With WC, we obtain for ordered CdS$_{0.5}$Se$_{0.5}$ (space group C2/m) (ε$_{biax}$ = +0.75% in the (100) plane) a N(E) within ~0.2 eV of E$_F$ of 0.065 states/eV per atom, a strain energy of 0.744 meV atom⁻¹ and an average in-plane stress (tensile positive) of 0.821 GPa.
With DFT-PBEsol, we obtain for Ag$_5$Ge$_2$ (space group R-3m) (ε$_{biax}$ = +1% in the (10-10) plane) a N(E) within ~0.2 eV of E$_F$ of 0.319 states/eV per atom, a strain energy of 0.760 meV atom⁻¹ and an average in-plane stress (tensile positive) of 0.773 GPa.
With DFT (LDA), we obtain for B2 MgAg a N(E) within ~0.2 eV of E$_F$ of 0.266 states/eV per atom and a mean carrier speed at the Fermi energy of 13.25 10⁵ m/s.
With DFT-PBEsol, we obtain for ordered Zr$_{0.5}$Ti$_{0.5}$GeSi (space group C2) (ε$_{biax}$ = +3% in the (001) plane) a N(E) within ~0.2 eV of E$_F$ of 0.348 states/eV per atom, a strain energy of 22.45 meV atom⁻¹ and an average in-plane stress (tensile positive) of 7.179 GPa.
Calculations on CaNiGeH (space group P4/nmm) with DFT (LDA) yield a N(E) within ~0.2 eV of E$_F$ of 0.358 states/eV per atom.
With DFT-PBEsol, we obtain for Mo$_2$PtNiSi$_4$ (space group Pm) (fixed Ti$_2$PtNiSi$_4$ cell) a N(E) within ~0.2 eV of E$_F$ of 0.798 states/eV per atom.
Calculations on La2Sc2SnSi (space group I4mm) (-0.5% biaxial strain in the (001) plane) with DFT-PBE yield a N(E) within ~0.2 eV of E$_F$ of 1.399 states/eV per atom, a strain energy of 0.454 meV atom⁻¹ and an average in-plane stress (tensile positive) of -0.563 GPa.
Calculations on In$_2$Al$_2$N$_3$Sb (space group P3m1) (ε$_{biax}$ = -3% in the (0001) plane) with rev-vdW-DF2 yield a N(E) within ~0.2 eV of E$_F$ of 0.134 states/eV per atom, a strain energy of 26.73 meV atom⁻¹ and an average in-plane stress (tensile positive) of -8.960 GPa.